{"compound": "NiAs-type SnCu", "space_group": "P63/mmc", "system": "+2% biaxial strain in the (0001) plane", "method": "DFT-PBEsol", "remark": "without LO-TO splitting", "highest optical phonon frequency at Γ [cm-1]": 244}
{"compound": "AlCo2Ge", "space_group": "#123", "method": "DFT-r2SCAN", "remark": "without LO-TO splitting", "highest optical phonon frequency at Γ [cm-1]": 355}
{"compound": "Au2InSb", "space_group": "#166", "method": "DFT-PBEsol", "remark": "without LO-TO splitting", "highest optical phonon frequency at Γ [cm-1]": 125}
{"compound": "AuAg3Se2", "space_group": "#155", "system": "uniaxial strain ε = +2% along [11-20]", "method": "DFT-PBEsol", "remark": "without LO-TO splitting", "highest optical phonon frequency at Γ [cm-1]": 201}
{"compound": "K2Rb2SeS", "space_group": "#31", "system": "+1% equibiaxial strain in (010)", "method": "DFT-r2SCAN", "remark": "without LO-TO splitting", "highest optical phonon frequency at Γ [cm-1]": 184}
{"compound": "Al2GaInSb4", "space_group": "#115", "system": "at a pressure of 3 GPa", "method": "DFT-r2SCAN", "remark": "without LO-TO splitting", "highest optical phonon frequency at Γ [cm-1]": 346}
{"compound": "B2NP", "space_group": "#122", "system": "uniaxial strain ε = +2% along [100]", "method": "DFT-PBEsol", "remark": "without LO-TO splitting", "highest optical phonon frequency at Γ [cm-1]": 915}
{"compound": "K2Rb3CsAs2", "space_group": "#156", "system": "at a pressure of 1 GPa", "method": "PET-OMAD-S (machine-learned potential)", "remark": "without LO-TO splitting", "highest optical phonon frequency at Γ [cm-1]": 140}
{"compound": "Hf2Ge", "space_group": "I4/mcm", "method": "PET-MAD-S 1.6 (machine-learned potential)", "remark": "without LO-TO splitting", "highest optical phonon frequency at Γ [cm-1]": 234}
{"compound": "Al4NAs2Sb", "space_group": "#121", "system": "at a pressure of 0.5 GPa", "method": "DFT-PBEsol", "remark": "without LO-TO splitting", "highest optical phonon frequency at Γ [cm-1]": 591}
{"compound": "K4PdP2S8", "space_group": "P-1", "method": "DFT-PBEsol", "remark": "without LO-TO splitting", "highest optical phonon frequency at Γ [cm-1]": 588}
{"compound": "Ta4Mo3", "space_group": "I4/mmm", "method": "MACE-MPA-0 (machine-learned potential)", "remark": "without LO-TO splitting", "highest optical phonon frequency at Γ [cm-1]": 224}
{"compound": "Al4Ga4P3As5", "space_group": "#8", "system": "at the lattice parameters of In4Al4P3As5", "method": "DFT-r2SCAN", "remark": "without LO-TO splitting", "highest optical phonon frequency at Γ [cm-1]": 385}
{"compound": "SrBa4O5", "space_group": "#87", "system": "shear strain of +2.25% between the [110] and [001] directions", "method": "DFT-PBEsol", "remark": "without LO-TO splitting", "highest optical phonon frequency at Γ [cm-1]": 301}
{"compound": "Pt3Rh", "space_group": "Pm-3m", "system": "on the lattice of Mn3Rh", "method": "PET-OMat-S (machine-learned potential)", "remark": "without LO-TO splitting", "highest optical phonon frequency at Γ [cm-1]": 301}
{"compound": "ZnMg3Si2O8", "space_group": "#8", "method": "DFT-r2SCAN", "remark": "without LO-TO splitting", "highest optical phonon frequency at Γ [cm-1]": 880}